At the harmonic transition-state theory on rev-vdW-DF2 level, the reaction MoHCp(CO)3* → MoHCp(CO)2* + CO* on Mo(110) precovered with 1.7 (Cp) per nm² (1.75 nm² cell) (remark: this method missed its lab check on clean surfaces' barriers; an earlier saddle may be higher; may be too fast, as any rise to the separated fragments isn't counted) shows a log10 γ (reaction probability per gas-phase collision with the surface, no blocking by the layer, 300 °C) of 0.0. At the HSE06 level, an O vacancy next to 2 substitutional N on 2 neighboring O sites, near the interface of amorphous HfO2 on amorphous Al2O3 (depth in a-Al2O3 = 0.1 Å, relative to interface 1) (remark: one site in one model; the defect moves or rebonds away from this site) shows an integrated spin density in charge state -2 of 0.00 Bohr magnetons. At the optB88-vdW on rev-vdW-DF2 geometries level, an ordered monolayer of the silanetriol C7H10O3Si (O-H* + R-Si(OH)3 → O-Si(OH)2R* + H2O, R = benzyl) on OH/NH-terminated β-Si3N4(0001) (6.0 and 6.0 nm⁻², respectively) (areal density 4 nm⁻², 2-molecule supercell) (remark: this kind of calculation missed its lab check; such changes were mostly too negative; the silanes aren't cross-linked) shows a vacuum level shift ΔE_vac on coating, excluding band bending of -1.19 eV. At the r2SCAN+rVV10 level, C2H6 on hydroxylated β-Ga2O3(010) with 5.8 nm⁻² terminal and 5.8 nm⁻² bridging OH (associative (non-dissociative) adsorption at 0.73 nm⁻²) (remark: not checked against measurements) shows an energy of adsorption, negative when adsorption is favorable of -0.35 eV. At the HSE06 ΔSCF on r2SCAN+rVV10 geometries level, a C atom (in C4H11NSi; bonded to 3 H and N; one of 2 alike) of the adsorbed product of the step O-SiMe2(NMe2)* + H → O-SiMe(NMe2)(CH2)* + H2 (earlier: SiMe2(NMe2)2 binds at O-H and loses NMe2 as HNMe2) on α-cristobalite SiO2(101) with 4.9 Q³ silanols/nm² (surface concentration Γ = 0.61 nm⁻²) (remark: not checked against measurements; the product may have lower forms) shows a C 1s photoemission peak shift on the binding-energy scale, taking C coordinated to 3 H and one N in vapor-phase SiMe2(NMe2)2 as zero of 0.18 eV. According to r2SCAN on PBEsol geometries, Hf solute substituting for W at the edge dislocation with Burgers vector 1/2⟨111⟩ in W in Im-3m (slip vector 1/2⟨111⟩ on (110), line sense along ⟨112⟩, one defect per 7.7 Å of dislocation length) (remark: this method missed its lab check) has a segregation energy to the dislocation, sign chosen so that positive means attraction of 1.15 eV. According to RPBE//rev-vdW-DF2, the reaction CH4* → CH3* + H* on Al-terminated Ni2Al3(10-11) has an activation energy from the adsorbed reactant of 1.25 eV and an ETS − E(gas-phase reactant) of 1.30 eV. According to r2SCAN+rVV10//rev-vdW-DF2, SiH3N(CH3)2 adsorbed on Si-terminated Mo3Si(110) precovered with 17.7 Mo per nm² (1.35 nm² cell) (remark: the same calculation in rev-vdW-DF2 missed its lab check on clean surfaces; it may split as it lands) has an Ead (negative = bound) of -3.90 eV and an E_ads − E_ads(clean surface), positive if weaker of -1.44 eV. At the RPBE on r2SCAN+rVV10 geometries level, single Pb atom on free-standing ML 1H-WSe2 with an in-plane Se divacancy, both vacancies in the top face at adjacent sites (remark: not checked against measurements) shows an activation energy for passing through the sheet from above, starting from the landing site of 5.71 eV and a penetration barrier from below, relative to the landing site of 3.92 eV. At the r²SCAN level, antipolar Pbca-HfO2 with 6.25% of the host cations replaced by lutetium and 1.56% of the oxygen sites left vacant to compensate (in-plane cell vectors of the polar phase's (001) plane scaled by 0% biaxial strain, own orientation of lowest energy, one special quasi-random Hf30Lu2O63 cell) (remark: not checked against measurements) shows a film energy relative to the polar orthorhombic phase (Pca2_1) film of -10.1 meV per formula unit. According to HSE06-D3(BJ) on r2SCAN+rVV10 geometries, a bilayer of GaSe-type In2SSe (S-In-In-Se from the bottom) on InSe in AbbA AccA stacking (sites lettered from the bottom, anions in capitals, strained to a common lattice) (remark: not checked against measurements; sensitive to the layer spacing, which this method didn't relax) has an energy difference from the AbbA BaaB stacking of 129.46 meV per unit cell. At the RPBE level, Mn at the coincidence interface of Mo(110) with Ru(0001) (one solute atom per 1.05 nm², matched at 15:16 surface cells, rotated by 24.7°, Ru strained by 3% and 0.9%) (remark: the same calculation in r2SCAN missed its lab check; an idealized interface, with no sites tried inside the Ru) shows a ΔW_sep per solute atom (Rice-Wang), solute on the Mo fracture surface, negative for embrittlement of -0.17 eV.